DFT results

- HfO$_2$(001) (monoclinic, clean surface), surface Hf atom (bonded to 6 O; 0.9 Å below the adsorbate-free surface's top heavy atom) beside reacted SiHMe3 (split into C3H9Si (on Hf and O) and H (on Hf)), adsorption density 0.95 nm⁻²: PBEsol ΔSCF on r²SCAN+rVV10 geometries (remark: its lab check passed, but had no case like this; the surface is metastable, as it has a lower form; other products may be lower; less sure for a transition metal in a compound) core-level Hf 4f7/2 binding-energy shift (relative to the substrate's own line) -0.03 eV